Within LDA (VWN), Au replacing Pt (Au_{Pt}) in Pt2CuGa in P4/mmm, tetragonal (Au doping level: 25%) is found to have an average DOS within approximately ±0.4 eV of the Fermi level of 0.263 states/eV per atom. A 2D sheet of Bi5SbS4Te5 in Cm, monoclinic (2-layer-thick film) was studied in DFT-LDA, where its conduction band minimum below the vacuum level equals 4.95 eV. Cd2Zn3Te5 in R3m was studied in DD-PBE0+SOC, where its theoretical largest gap near EF equals 1.246 eV and its theoretical ε(lowest unoccupied) − ε(highest occupied) equals 1.246 eV. As measured, Cd0.4Zn0.6Te (alloy, zincblende, F-43m) has an optical gap of 1.7 eV (film, direct, thermally evaporated, annealed at 400 C in Ar, UV-VIS-NIR spectroscopy). Pb5SnS2Te4 in Pm, monoclinic was studied in GGA-PBEsol, where its theoretical largest gap near EF equals 0.243 eV and its theoretical ε(lowest unoccupied) − ε(highest occupied) equals 0.243 eV. Within r²SCAN, the (110) surface plane of AuNiSb in F-43m, cubic (4.2 Å thick) is found to have a workfunction of 4.71 eV. Within r2SCAN+D3(BJ)-ATM, a neutral missing Ba atom (V_{Ba}) in BaCaCdSb2 in Cmc21, orthorhombic (pure-element reservoirs, 30-atom supercell) (remark: doubtful: it includes the strain energy of another functional's geometry) is found to have an E_form of 4.56 eV. Within BEEF-vdW, Hf replacing Nb (Hf_{Nb}) (site 2 of 3) in ZrNb5C5 in P-1, triclinic (sublattice concentration 1/15) is found to have an average DOS within approximately ±0.4 eV of the Fermi level of 0.384 states/eV per atom. I replacing Br (I_{Br}) in cubic perovskite CsYbBr3 (sublattice concentration 1/24) was studied in HSE, where its change in average atomic volume equals 1.084 %. Within r²SCAN, Pb substituting for W (site 2 of 2) in monoclinic WO3 in P21/c (1 in 8) (remark: doubtful: it includes the strain energy of another functional's geometry) is found to have a substitution energy of 9.94 eV. Within GGA-PBEsol, the (010) surface of TiNbRu3Al in Amm2 (4.3 Å film) is found to have an average DOS within approximately ±0.2 eV of the Fermi level of 0.699 states/eV per atom. P replacing Se (P_{Se}) (next to 3 Pd) in a sheet of PdSnSe3 (sublattice concentration 1/12) was studied in HSE, where its workfunction equals 5.42 eV. A (001) film of CoNi (about 8 Å thick ({10-11} on the underlying hexagonal axes), with Fe for the outermost Co) was studied in vdW-DF, where its net magnetic moment μ equals 1.44 μB per atom. The (100) surface of TiAgIn in C2/m (14.3 Å film) was studied in GGA-PBEsol, where its average DOS within approximately ±0.2 eV of the Fermi level equals 0.823 states/eV per atom, its spin polarisation near the Fermi level equals 4.37 % and its largest single-site spin moment (m_max) equals 0.688 μB. Within HSE, the (010) surface plane of Bi3SeS3 in P21/m, monoclinic (7.7 Å thick) is found to have a conduction band minimum below the vacuum level of 3.91 eV. Bi replacing Cd (Bi_{Cd}) in CdO in Fm-3m, cubic (sublattice concentration 1/16) was studied in r²SCAN, where its average DOS within approximately ±0.4 eV of the Fermi level equals 0.048 states/eV per atom. Within r2SCAN+SOC, the (110) surface plane of YSc4 in I4/mmm, tetragonal (7.0 Å thick) is found to have a theoretical band-gap energy of 0.00 eV.